Calculated properties

We ran OFR2 on the (101) face of Ti₅AuIn₄ (No. 123) (11.7 Å thick layer) and found that its density of states within about 0.2 eV of the Fermi level is 0.987 states/eV per atom. We ran r²SCAN+rVV10 on C_N (site 1 of 3) in InGa₅N₃As₃ (No. 156) (1 in every 12 substituted) (remark: doubtful: the moment doesn't fit the electron count, so bands are partly filled on this k-mesh) and found that its net spin moment of the cell is 0.771 μB and its largest spin moment on one atom is 0.085 μB. We ran WC on S substituting for Cl in Cs4HClBr2 (P2/m) (1 in 4) (remark: doubtful: it includes the strain energy of another functional's geometry) and found that its substitution energy is 3.39 eV. We ran TM on the (101) surface of W3RuIr2 (P4/mmm) (8.0 Å film) and found that its work function is 4.67 eV. When Zn_Li in Li₂LaAlO₄ (No. 121) (1 in every 8 substituted) is calculated with DFT-HSE06, the theoretical gap between filled and empty levels is 0.000 eV. When the (100) face of CaAu₂GaAl (No. 119) (6.2 Å thick layer) is calculated with DFT-r2SCAN, the theoretical band gap is 0.00 eV. When the (010) face of Ba₂SrAg (No. 62) (11.1 Å thick layer) is calculated with DFT-r2SCAN, the mean distance to the nearest neighbour is 3.350 Å, the distance between the film's outermost nuclei is 9.494 Å and the shortest distance between two atoms is 3.332 Å. When CuPtF₆ (No. 148) is calculated with DFT-PBEsol, the formation energy is -1.39 eV per atom.